Calculated properties

Within DFT-r2SCAN, the calcium thallium iodide CaTl2I4 (space group C2/m, monoclinic) (at p = 2 GPa) is found to have a static dielectric constant ε0 of 12.7.

the Mn-Pb-Al compound MnPbAl2 (space group I4/mmm, tetragonal) (keeping the MnGaAl2 lattice) was studied in DFT-r2SCAN, where its electronic density of states near the Fermi level (within about 0.2 eV) equals 0.257 states/eV per atom, its mean Fermi velocity ⟨vF⟩ equals 7.987 10⁵ m/s, its spin polarization near EF equals 34.41 % and its largest single-site spin moment (m_max) equals 2.940 μB.

the Ca-Co-Ni-In compound Ca2CoNiIn4 (space group Amm2, orthorhombic) (keeping the Ca2NiAuIn4 lattice) was studied in v2-sregTM, where its electronic density of states near the Fermi level (within about 0.2 eV) equals 0.573 states/eV per atom, its spin polarization near EF equals -21.55 % and its largest single-site spin moment (m_max) equals 1.365 μB.

the Zr-Ta-Al compound Zr2Ta3Al (space group Cmmm, orthorhombic) was studied in r²SCAN+rVV10, where its cell volume per atom equals 19.0 Å³ per atom.